First-principles data

r²SCAN gives a Ga dangling bond (backed by three N) after H addition, near the interface of SiO$_2$ on the polar faces of Al$_{0.25}$Ga$_{0.75}$N (0.6 Å from interface 1 on the Al$_{0.25}$Ga$_{0.75}$N side, metal-face Al$_{0.25}$Ga$_{0.75}$N(0001) in contact with SiO$_2$) (remark: one site in one model; this method missed its lab check) a Ga-H bond length (charge state 0) of 1.524 Å, a harmonic Ga-H stretch wavenumber (charge state 0) of 2156 cm-1, an anharmonic Ga-H stretch wavenumber (charge state 0) of 2114 cm-1, a harmonic Ga-D stretch wavenumber (charge state 0) of 1536 cm-1 and an anharmonic Ga-D stretch wavenumber (charge state 0) of 1514 cm-1.